| crystal | symmetry | case | method | remark | calculated E_g^dir [eV] |
|---|---|---|---|---|---|
| FrLuS₂ | P6₃/mmc, No. 194 | - | HSE06 hybrid DFT | - | 3.303 |
| Cs₂VOF₅ | I4mm, No. 107 | (100)-oriented surface, 12.4 Å thick | HSE06 hybrid DFT | doubtful: the run may have ended in a false, metastable or unconverged electronic or spin state | 4.590 |
| lanthanum dititanate (La₂Ti₂O₇) | - | slab cut parallel to the (110) plane, ca. 12 Å thick, in the ordered crystal's own setting, outermost O sites occupied by S | mBEEF | - | 3.453 |
| Cs₂ScAgF₆ | Fm3̄m, No. 225 | (110)-oriented surface, 6.3 Å thick | r2SCAN meta-GGA | - | 3.880 |